First-principles data

At the r2SCAN+rVV10 level, C12H12CoO6 in P21/c shows a nearest neighbours (H–O) of 0.97 Å, a nearest neighbours (H–C) of 1.08 Å, a nearest neighbours (C–O) of 1.26 Å, a nearest neighbours (C–C) of 1.34 Å and a nearest neighbours (Co–O) of 2.07 Å.
At the r²SCAN level, KLiTcF6 (potassium lithium technetium fluoride) in P-31c shows a nearest neighbours (Tc–F) of 1.94 Å, a nearest neighbours (Li–F) of 2.04 Å and a nearest neighbours (K–F) of 2.64 Å.